Simulation summary

compound; symmetry; system; method; remark; result
inverse Heusler Co2NiGa; -; -; HSE06; -; "DOS near E_F (about ±0.2 eV) 0.441 states/eV per atom; near-E_F spin polarization -43.17 %; largest single-site spin moment (m_max) 2.160 μB"
ReNiPdSe6; #149; on the lattice of MnNiPdSe6; HSE06; -; DOS near E_F (about ±0.2 eV) 0.608 states/eV per atom
Ti3Ru; Immm; -2% biaxial strain in the (001) plane; LDA; -; "DOS near E_F (about ±0.2 eV) 1.139 states/eV per atom; Fermi-surface average of v_F 2.686 10⁵ m/s"
HgAu2ZnGa; P3m1; -; r²SCAN; -; DOS near E_F (about ±0.2 eV) 0.282 states/eV per atom
InBPAs; P3m1; -; LDA (VWN); -; DOS near E_F (about ±0.2 eV) 0.073 states/eV per atom
WNbAs2P2; #8; -; r²SCAN; -; DOS near E_F (about ±0.2 eV) 0.421 states/eV per atom
TaTiCN; #187; on the lattice of TaWCN; HSE06; -; DOS near E_F (about ±0.2 eV) 0.475 states/eV per atom
HfTaZn2; P4/mmm; -; optB88-vdW; -; "DOS near E_F (about ±0.2 eV) 0.641 states/eV per atom; Fermi-surface average of v_F 4.281 10⁵ m/s"
BaNiSn3; #107; on the lattice of SrNiSn3; PBEsol; -; "DOS near E_F (about ±0.2 eV) 0.343 states/eV per atom; direction-averaged Drude plasma frequency 4.206 eV; intraband plasma energy for polarisation parallel to the basal plane 4.468 eV; Drude plasma frequency for light polarized along c 3.624 eV; direction-averaged ρλ 18.92 10⁻¹⁶ Ω m²; in-plane ρλ product 16.99 10⁻¹⁶ Ω m²"
ordered LiIn0.75Ga0.25; #123; on the lattice of Mg4In3Ga; HSE06; -; DOS near E_F (about ±0.2 eV) 0.351 states/eV per atom
Sr4Ga2Al; #166; -; HSE06; -; DOS near E_F (about ±0.2 eV) 0.613 states/eV per atom
HfPdIn; P63/mmc; -; PBEsol; -; "DOS near E_F (about ±0.2 eV) 0.533 states/eV per atom; direction-averaged Drude plasma frequency 5.313 eV; intraband plasma energy for polarisation parallel to the basal plane 3.437 eV; Drude plasma frequency for light polarized along c 7.813 eV; direction-averaged ρλ 10.78 10⁻¹⁶ Ω m²; in-plane ρλ product 23.78 10⁻¹⁶ Ω m²"
CaYSe2; #166; -; rVV10; -; "DOS near E_F (about ±0.2 eV) 0.392 states/eV per atom; Fermi-surface average of v_F 5.930 10⁵ m/s"
TaPt; Pmma; -; optB86b-vdW; doubtful: the average over energy may be far from the value at the Fermi level itself, and can even change the other way; DOS near E_F (about ±0.2 eV) 0.828 states/eV per atom
TaNb2Si2; P4/mbm; -; r²SCAN; -; DOS near E_F (about ±0.2 eV) 0.559 states/eV per atom
PtPb3SeTe3; R3m; -; TASK; -; DOS near E_F (about ±0.2 eV) 0.388 states/eV per atom
Pt7Au; Fm-3m; -; LDA; doubtful; DOS near E_F (about ±0.2 eV) 1.552 states/eV per atom
Zn2InN; P63/mmc; -; r²SCAN; -; DOS near E_F (about ±0.2 eV) 0.352 states/eV per atom
ordered TaAl1.5In0.5; #69; -; LDA; -; DOS near E_F (about ±0.2 eV) 0.642 states/eV per atom
Ti2HfBi; #123; on the lattice of Ti2TaBi; HSE12s; -; "DOS near E_F (about ±0.2 eV) 0.729 states/eV per atom; Fermi-surface average of v_F 3.293 10⁵ m/s"
ordered Sn0.5Ge1.5C; #156; -; r²SCAN+D3(BJ); -; DOS near E_F (about ±0.2 eV) 0.116 states/eV per atom
WO2; #225; +0.5% biaxial strain in the (001) plane; MS2; -; "DOS near E_F (about ±0.2 eV) 1.470 states/eV per atom; Fermi-surface average of v_F 1.962 10⁵ m/s"
SrRhP; #194; -; r²SCAN; -; "DOS near E_F (about ±0.2 eV) 0.824 states/eV per atom; direction-averaged Drude plasma frequency 5.657 eV; intraband plasma energy for polarisation parallel to the basal plane 6.853 eV; Drude plasma frequency for light polarized along c 1.436 eV; direction-averaged ρλ 9.096 10⁻¹⁶ Ω m²; in-plane ρλ product 6.247 10⁻¹⁶ Ω m²"
Lu3HfPd4; #8; +1.6% uniaxial strain along [001]; HSE06; -; "DOS near E_F (about ±0.2 eV) 0.455 states/eV per atom; E_strain 1.549 meV/atom; uniaxial stress (tension positive) 1.532 GPa"
MgTaCu2; Pmmm; -; HSE03+SOC; -; "DOS near E_F (about ±0.2 eV) 0.510 states/eV per atom; Fermi-surface average of v_F 6.225 10⁵ m/s"
GeSbTe3; R3m; -1.6% uniaxial strain along [1-100]; r²SCAN+rVV10; -; "DOS near E_F (about ±0.2 eV) 0.444 states/eV per atom; E_strain 1.408 meV/atom; uniaxial stress (tension positive) -0.878 GPa"
TaNbFe; #74; -; PBEsol+SOC; -; DOS near E_F (about ±0.2 eV) 1.116 states/eV per atom
Sr2CuZnO4; #123; -; r²SCAN-L; -; DOS near E_F (about ±0.2 eV) 0.087 states/eV per atom
V7Rh; #229; -; HSE06; -; DOS near E_F (about ±0.2 eV) 0.967 states/eV per atom
TiSi; #123; on the lattice of TiAl; rev-vdW-DF2; -; DOS near E_F (about ±0.2 eV) 0.564 states/eV per atom
Si4CGe3; #38; at 12 GPa; AM05; -; DOS near E_F (about ±0.2 eV) 0.085 states/eV per atom
ZrTaN; #129; -; mBEEF; -; DOS near E_F (about ±0.2 eV) 0.446 states/eV per atom